Simulation summary

Ba3FeSn2O9 (P-3m1, trigonal), Y atom occupying a Ba lattice site (Y_Ba) (site 2 of 2), sublattice concentration 1/9; DFT (PBEsol); DOS within ~0.4 eV of EF: 0.118 states/eV per atom; DOS spin polarization near EF: 11.32 %; total magnetization of the cell: 13 Bohr magnetons; largest single-site spin moment (m_max): 3.444 Bohr magnetons
C49-TiSi2, Cd atom occupying a Si lattice site (Cd_Si) (12-fold site), sublattice concentration 1/20; DFT-LDA; DOS within ~0.4 eV of EF: 0.306 states/eV per atom
SrAg6As2 (P4/mmm, tetragonal), In atom occupying an Ag lattice site (In_Ag) (site 1 of 3), sublattice concentration 1/24; MVS; DOS within ~0.4 eV of EF: 0.298 states/eV per atom
Fe3GaSi2 (P6/mmm, hexagonal), Co atom occupying a Fe lattice site (Co_Fe), Co doping level: 16.7%; DFT-LDA; DOS within ~0.4 eV of EF: 0.715 states/eV per atom; DOS spin polarization near EF: -49.85 %; total magnetization of the cell: 6.655 Bohr magnetons; largest single-site spin moment (m_max): 1.414 Bohr magnetons
V (Im-3m, cubic), substitutional Co impurity (Co_V), Co doping level: 3.12%; HSE06 hybrid DFT; DOS within ~0.4 eV of EF: 1.141 states/eV per atom
Sc4Pt2PdAg (R-3m); BEEF-vdW; DOS within ~0.4 eV of EF: 0.760 states/eV per atom
Pd7ZnAs2Te2 (I4/mmm, tetragonal), neutral Te-on-As antisite (Te_As), 24-atom simulation cell; r2SCAN meta-GGA; DOS within ~0.4 eV of EF: 0.389 states/eV per atom
Fe3CoPtNi3 (Fmmm, orthorhombic), neutral vacant Fe site (Va_Fe) (next to 2 Co, 2 Fe, 6 Ni and 2 Pt), 32-atom simulation cell; HSE06 hybrid DFT; DOS within ~0.4 eV of EF: 0.244 states/eV per atom; DOS spin polarization near EF: -25.58 %; total magnetization of the cell: 53.45 Bohr magnetons; largest single-site spin moment (m_max): 3.413 Bohr magnetons
Hf2PdCu (P4/mmm), Mo substituting for Hf, 1 in 16; DFT (PBEsol); DOS within ~0.4 eV of EF: 0.824 states/eV per atom
La2CoPt3Ge4 (C222, orthorhombic); HSE06 hybrid DFT; DOS within ~0.4 eV of EF: 0.386 states/eV per atom; DOS spin polarization near EF: -6.41 %; largest single-site spin moment (m_max): 1.915 Bohr magnetons
Mg2RhIn3 (Pmma), neutral N interstitial, 24-atom cell; DFT (PBEsol); DOS within ~0.4 eV of EF: 0.328 states/eV per atom
Hf5Ti3C8 (P1, triclinic); HISS; DOS within ~0.4 eV of EF: 0.089 states/eV per atom
TaW2MoP4 (P3m1, trigonal), Zr atom occupying a W lattice site (Zr_W) (site 1 of 2), sublattice concentration 1/8; r2SCAN meta-GGA; DOS within ~0.4 eV of EF: 0.375 states/eV per atom
LaZnC (C2/m), Au substituting for Zn, 1 in 8; DFT (PBEsol); DOS within ~0.4 eV of EF: 0.689 states/eV per atom
Sr3Ag2Ga7 (C2/m, monoclinic), neutral vacant Ag site (Va_Ag), 36-atom simulation cell; r²SCAN+D3(BJ); DOS within ~0.4 eV of EF: 0.368 states/eV per atom
LaNiGeN (P4/nmm, tetragonal), neutral vacant La site (Va_La), 32-atom simulation cell; DFT-LDA; DOS within ~0.4 eV of EF: 0.451 states/eV per atom
MnFe6PtNi2 (P4mm, tetragonal); DFT (PBEsol) (remark: doubtful: it relaxed to a cell whose proportions differ from the given one's by over 8%); DOS within ~0.4 eV of EF: 1.044 states/eV per atom; DOS spin polarization near EF: -15.96 %; isotropic shear modulus μ (Hill approximation): 76.90 GPa; Hill Young's modulus EH: 204.2 GPa; C11: 418.2 GPa; C12: 44.06 GPa
RuN2 (Pnnm), Mo substituting for Ru, 1 in 8; r²SCAN+SOC; DOS within ~0.4 eV of EF: 0.359 states/eV per atom
Ag2In (Pnma); MS1; DOS within ~0.4 eV of EF: 0.274 states/eV per atom
Hf3Ru4Ge (Pmmm, orthorhombic), As atom occupying a Ge lattice site (As_Ge), sublattice concentration 1/4; r²SCAN+SOC; DOS within ~0.4 eV of EF: 0.274 states/eV per atom
Mo2V2S7Te (P3m1, trigonal); r2SCAN meta-GGA; DOS within ~0.4 eV of EF: 0.222 states/eV per atom; DOS spin polarization near EF: -37.50 %; largest single-site spin moment (m_max): 0.976 Bohr magnetons
RuRhPt6 (P4/mmm, tetragonal), neutral C in an interstitial position (C_i), 32-atom simulation cell; TM; DOS within ~0.4 eV of EF: 1.372 states/eV per atom
Sc3PtGa2Al3 (P-62m, hexagonal), neutral Sc-on-Ga antisite (Sc_Ga), 27-atom simulation cell; r²SCAN+SOC (remark: doubtful: the average over energy may be far from the value at the Fermi level itself, and can even change the other way); DOS within ~0.4 eV of EF: 0.443 states/eV per atom
Nb2TiSiC4 (P3m1); AM05; DOS within ~0.4 eV of EF: 0.452 states/eV per atom